According to r²SCAN, a neutral native barium interstitial in Nb₂BaO₆ (space group No. 12) (simulation box of 27 atoms) has a largest shift of a host atom of 0.962 Å.
At the r²SCAN level, a neutral F vacancy in NaSrCuF6 (space group P312) (27-atom cell) shows a largest shift of a host atom of 0.758 Å.
At the GGA-PBEsol level, a neutral selenium-site vacancy (site 2 of 3) in GaMnLa₃Se₇ (space group No. 173) (simulation box of 24 atoms) (remark: not the ground state) shows a largest shift of a host atom of 0.558 Å.
At the r²SCAN level, a neutral native rhodium interstitial in Zn₃PtRhIrY₃ (space group No. 143) (simulation box of 27 atoms) shows a largest shift of a host atom of 0.595 Å.
According to r²SCAN, a neutral Nb-on-Ta antisite in Ta2Nb5 (space group C2/m) (28-atom cell) has a largest shift of a host atom of 0.019 Å.
According to r²SCAN, a neutral Ni interstitial in Ti6NiBi2 (space group P31m) (27-atom cell) has a largest shift of a host atom of 0.411 Å.
According to r²SCAN, a neutral N interstitial in Y6ScAlN8 (space group R-3m) (48-atom cell) has a largest shift of a host atom of 0.981 Å.
According to r²SCAN, a neutral lutetium-site vacancy in Bi₂Lu₂Cs₂S (space group No. 139) (simulation box of 35 atoms) has a largest shift of a host atom of 0.468 Å.
At the r²SCAN level, a neutral native mercury interstitial in ordered Hg₀.₅Zn₀.₅Se (space group No. 156) (simulation box of 48 atoms) shows a largest shift of a host atom of 1.385 Å.
At the r²SCAN level, a neutral native germanium interstitial in ordered YPt₂Ge₁.₅Si₀.₅ (space group No. 115) (simulation box of 30 atoms) shows a largest shift of a host atom of 1.808 Å.
According to r²SCAN, a neutral C interstitial in LaZnRhGe2 (space group I-4m2) (25-atom cell) has a largest shift of a host atom of 0.316 Å.
At the r²SCAN level, neutral nitrogen at an interstitial site in ZnCo₂Zr₃ (space group No. 123) (simulation box of 24 atoms) shows a largest shift of a host atom of 0.311 Å.